Task: estimate the r2SCAN+rVV10 result for monoclinic Sc2SbS5 (C2/m).
Answer: net magnetic moment μ 0.0 μB/atom

Q: What does DFT (r2SCAN) give for monoclinic NiIn4C2 (P2_1/m)?
A: The net magnetic moment μ is 0.0 μB/atom.

Q: What does r2SCAN+rVV10 give for tetragonal KNaMoO2F4 (P4/nmm)?
A: The net magnetic moment μ is 0.0 μB/atom.

Q: What does DFT (r2SCAN) give for hexagonal TiMn2GaC2 (P6_3/mmc)?
A: The net magnetic moment μ is 0.0 μB/atom.

Q: What does r2SCAN+U give for monoclinic Be4Al5V3O16 (P2_1/m)?
A: The net magnetic moment μ is 0.0 μB/atom.

Q: What does DFT (r2SCAN) give for Pd8AuAl2 (C2/m)?
A: The net magnetic moment μ is 0.0 μB/atom.

Task: estimate the r2SCAN+rVV10 result for triclinic FeBi (P-1) (remark: the magnetic order is undecided).
Answer: net magnetic moment μ 1.3 μB/atom

Q: What does DFT (r2SCAN) give for NaAuHfO3 (P-1)?
A: The net magnetic moment μ is 0.0 μB/atom.

Q: What does DFT (r2SCAN) give for tetragonal MnScN2 (I4_1/amd)?
A: The net magnetic moment μ is 0.0 μB/atom.

Q: What does DFT (r2SCAN) give for BaIn2ZrSe6 (C2/c)?
A: The net magnetic moment μ is 0.0 μB/atom.

Task: estimate the DFT (r2SCAN) result for Zn4MoN4 (R-3m) (remark: the magnetic order is undecided).
Answer: net magnetic moment μ 0.1 μB/atom

Q: What does r2SCAN+rVV10 give for Mg4InPSe4 (Pmn21)?
A: The net magnetic moment μ is 0.0 μB/atom.

Task: estimate the r2SCAN+rVV10 result for Sc2Si5Sb3 (P3m1).
Answer: net magnetic moment μ 0.0 μB/atom

Task: estimate the DFT (r2SCAN) result for tetragonal V3Fe5Zn2 (P4mm).
Answer: net magnetic moment μ 0.3 μB/atom

Q: What does r2SCAN+U give for triclinic NiV2O5 (P-1) (remark: the magnetic order is undecided)?
A: The net magnetic moment μ is 0.2 μB/atom.

Task: estimate the DFT (r2SCAN) result for trigonal Co2Ga2Ge (P-3m1).
Answer: net magnetic moment μ 0.0 μB/atom

Task: estimate the DFT (r2SCAN) result for orthorhombic ScNi2Pd4 (Cmmm) (remark: the magnetic order is undecided).
Answer: net magnetic moment μ 0.3 μB/atom

Task: estimate the DFT (r2SCAN) result for orthorhombic SrCu2RhN3 (Pmm2).
Answer: net magnetic moment μ 0.0 μB/atom

Q: What does DFT (r2SCAN) give for monoclinic BeGe2Sb2 (C2/m)?
A: The net magnetic moment μ is 0.0 μB/atom.

Q: What does r2SCAN+U give for La2Cu2O5 (Pbam)?
A: The net magnetic moment μ is 0.0 μB/atom.

Q: What does r2SCAN+rVV10 give for Sb2Si3S6 (I-43m)?
A: The net magnetic moment μ is 0.0 μB/atom.

Q: What does r2SCAN+rVV10 give for monoclinic Cu2GeSb2S6 (Cm)?
A: The net magnetic moment μ is 0.0 μB/atom.

Q: What does r2SCAN+rVV10 give for trigonal Ni2Cu3Bi3 (P-3) (remark: the magnetic order is undecided)?
A: The net magnetic moment μ is 0.2 μB/atom.

Q: What does DFT (r2SCAN) give for T2-MgAl2C2 (P-3m1)?
A: The net magnetic moment μ is 0.0 μB/atom.

Task: estimate the r2SCAN+U result for monoclinic CaFeScO4 (P2_1/m).
Answer: net magnetic moment μ 0.0 μB/atom

Task: estimate the r2SCAN+rVV10 result for monoclinic In3P2 (Cm).
Answer: net magnetic moment μ 0.0 μB/atom

Task: estimate the DFT (r2SCAN) result for monoclinic GaNbO2 (Pm).
Answer: net magnetic moment μ 0.0 μB/atom

Q: What does hybrid DFT (HSE06) give for orthorhombic AlAsO4 (C222_1)?
A: The net magnetic moment μ is 0.0 μB/atom.

Q: What does DFT (r2SCAN) give for rhombohedral Sr2CrRuO6 (R-3)?
A: The net magnetic moment μ is 0.0 μB/atom.

Task: estimate the hybrid DFT (HSE06) result for BeV2O6 (C2).
Answer: net magnetic moment μ 0.0 μB/atom

Task: estimate the r2SCAN+U result for monoclinic CuFeHf2O6 (Pc).
Answer: net magnetic moment μ 0.0 μB/atom

Task: estimate the DFT (r2SCAN) result for Ba3P2F4 (P2/c).
Answer: net magnetic moment μ 0.0 μB/atom